[DFT-r2SCAN] amorphous InGaZnO4 of low density (5.53 g/cm³), O atom (of a hydroxyl; neighbours Ga at 2.09 Å (which has 5 O), In at 2.32 Å (5 O), In at 2.49 Å (6 O); H at 0.982 Å; 0.98 Å from the defect) at interstitial H (charge -1; as a hydroxyl; nearest metals Ga at 2.6 Å, Ga at 2.7 Å, Zn at 2.8 Å, In at 2.9 Å and In at 3.0 Å) (remark: such values missed their lab check; a learned potential made the glass; metals trap two of the electrons, and in HSE06 such forms are almost never as stable as charge +1; includes a lasting rearrangement of the glass): oxygen-17 quadrupolar coupling C_Q = -5.23 MHz, asymmetry parameter η of the electric field gradient tensor = 0.14